{"formula": "orthorhombic Mo4PtB4", "sg": "P222_1", "xc": "GGA-PBE", "net magnetic moment [μB/atom]": 0.0}
{"formula": "orthorhombic Cs2MgPb", "sg": "Cmcm", "xc": "r2SCAN meta-GGA", "net magnetic moment [μB/atom]": 0.0}